* raspite-type lead tungstate: r2SCAN+rVV10 largest acousto-optic figure of merit for longitudinal sound 42.93 10⁻¹⁵ s³/kg, largest Brillouin figure n⁷p²/ρv 787 10⁻⁹ m² s/kg, change of the mean refractive index with pressure 14.97 10⁻³ per GPa, largest stress-optic coefficient 25.51 per TPa
* tetragonal AlZn2CuS4 (I-42m): r2SCAN+rVV10 largest acousto-optic figure of merit for longitudinal sound 1.69 10⁻¹⁵ s³/kg, largest Brillouin figure n⁷p²/ρv 140.7 10⁻⁹ m² s/kg, change of the mean refractive index with pressure 1.55 10⁻³ per GPa, largest stress-optic coefficient 20.58 per TPa